Calculated properties

Formula	Space group	Case	Method	Remark	Result
[Ir(H2O)6]³⁺(aq)	-	octahedral coordination, spin singlet	ωB97M-V/SMD//B3LYP-D4 with no outer waters	-	Ir–O(water) Wiberg bond order 0.39
wurtzite-structure (B4) CoO(0001) with 5.7 bridging OH per nm², standing in for the native oxide of cobalt	-	reaction [C5H7O2]* + Ru(EtCp)2 → EtCp* + [C5H7O2]Ru(EtCp)* (Ru(EtCp)2 = bis(ethylcyclopentadienyl)ruthenium) at a full inhibitor layer of acetylacetone (enol) (bound by Hacac + OH* → C5H7O2* + H2O; 2.8 per nm²), supercell area 1.40 nm², p_gas = 10 Pa	transition-state theory on rev-vdW-DF2//r2SCAN+rVV10	not checked against measurements; a structure isn't fully relaxed; from a constrained structure, not a true saddle; the final products' energy is unknown; this method nearly closes the oxide's gap; with estimated vibrations	log10 of the net rate per site in s⁻¹ at 150 °C, ignoring competing reactions -63.5; log10 of the net rate per site in s⁻¹ at 250 °C, ignoring competing reactions -51.6; log10 of the net rate per site in s⁻¹ at 350 °C, ignoring competing reactions -43.5
interstitially incorporated Ru in H-containing amorphous SiBCN (8% H)	-	charge state q = +1, lowest-energy site per supercell, averaged over supercells	r2SCAN	the glass is a bond-switching model; the guest binds to a flaw of the glass in some cells; charge or spin leaves the guest in some cells	Bader charge of Ru 0.26 e; total spin moment M_tot 1 μ_B
amorphous In-Ga-Zn oxide (In:Ga:Zn = 1:2:1)	-	O atom (bonded to 1 In, 1 Ga and 1 Zn; 2.75 Å from the defect) at interstitial H (charge -1; as H on metal; nearest metals Zn at 1.6 Å, Ga at 1.8 Å, In at 3.1 Å, Ga at 3.2 Å and Ga at 3.2 Å)	LAK on r2SCAN geometries	such values missed their lab check; a learned potential made the glass; usually not the lowest form at this charge	¹⁷O quadrupole coupling C_Q (eQV_zz/h) -4.05 MHz
tetragonal HfSiO4	I41/amd	P-for-Si substitution (P_Si), total spin moment of 0 μB in the +1 charge state and 1 μB in the 0 charge state	r2SCAN	one charge is never the lowest (negative U); such values missed their lab check	lattice relaxation energy in charge state +1, starting from the relaxed structure of charge state 0 2.99 eV; Huang–Rhys factor on the q = +1 potential energy surface, starting from the q = 0 structure 63; effective vibrational energy ħΩ of the charge +1 state along the +1/0 configuration coordinate 45 meV; effective vibrational energy ħΩ of the charge 0 state along the +1/0 configuration coordinate 43 meV; photoluminescence linewidth at 0 K for recombination of a valence-band hole with the defect in charge state 0 0.83 eV
amorphous In-Ga-Zn oxide (In:Ga:Zn = 1:4:1)	-	Ga atom (bonded to 4 O at 1.82 to 1.88 Å), defect-free, quenched sample 2	r2SCAN	such values missed their lab check; a learned potential made the glass	⁷¹Ga QCC (C_Q) 14.4 MHz; quadrupolar asymmetry 0.33
gas-phase dissociation Ru(EtCp)(CO)2 → Ru(CO)2 + EtCp	-	-	B2GP-PLYP-D3(BJ)//ωB97X-D3(BJ)	not checked against measurements	bond dissociation energy at 0 K 4.22 eV
amorphous indium gallium zinc oxide with an atomic ratio of In:Ga:Zn = 2:2:1	-	O atom (bonded to 3 In and 1 Zn at 2.12 to 2.34 Å), quenched structure 2, no defects	LAK on r2SCAN geometries	such values missed their lab check; a learned potential made the glass	¹⁷O quadrupole coupling C_Q (eQV_zz/h) -2.45 MHz